Calculated properties

Compound & System & Method & Adsorbate-modified work function [eV] \\
\hline
ruthenium (0001) bearing a complete H adlayer in the fcc positions & intact adsorbed BuNH2, coverage 0.99 per nm² & r²SCAN on r²SCAN+rVV10 geometries & 3.98 \\